We ran r2SCAN meta-GGA on BaZnSb2 (P4/nmm) (+2.4% biaxial strain in the (001) plane) and found that its mean atomic volume is 31 A^3/atom. We ran PBEsol+D3(BJ) on cesium hexachlorocerate(IV) (P-3m1) and found that its E_f is -2.2 eV atom⁻¹. In the lab, Cs2CeCl6 (phase not stated) shows a formation enthalpy of -1974.1 kJ/mol (298 K). When MnFePtNi5 (Amm2) is calculated with r2SCAN meta-GGA, the D(E) averaged from about 0.2 eV below to about 0.2 eV above EF is 0.454 states/eV per atom, the spin polarisation in the vicinity of the Fermi level is -39.82 % and the largest on-site spin moment is 3.682 μB. When Mg3Zn3Se5Te (P3m1) is calculated with SevenNet-l3i5 (machine-learned potential), the E_f is -0.9 eV atom⁻¹.